First-principles data

transition-state theory on HSE06-D3(BJ)//r²SCAN+rVV10 with a ωB97M-V cluster correction gives the reaction O-H* + O-B(NMe2)2* → (O)2B(NMe2)* + HNMe2 (later ligand exchange; following O-H* + B(NMe2)3 → O-B(NMe2)2* + HNMe2; the grafted B is bonded to one O of the surface) on amorphous SiO2 with 4.1 OH per nm² (1.45 nm² cell) (remark: r2SCAN+rVV10 missed its lab check on barriers; one patch of a glass that a learned potential made) a log10 of the barrier-crossing rate constant (k in s⁻¹) at 100 °C of 3.9, a log10 of the barrier-crossing rate constant (k in s⁻¹) at 200 °C of 5.8, a log10 of the barrier-crossing rate constant (k in s⁻¹) at 300 °C of 7.0 and a log10 of the barrier-crossing rate constant (k in s⁻¹) at 400 °C of 7.8.